Simulation summary

## pentatitanium trisilicide (Ti₅Si₃) (P6₃/mcm, #193), neutral vacancy on the titanium sublattice, the lowest of the inequivalent Ti sites, removed Ti referred to the pure element
PBEsol on rescaled r2SCAN geometries results
remark: not checked against measurements
formation energy E_f: 2.99 eV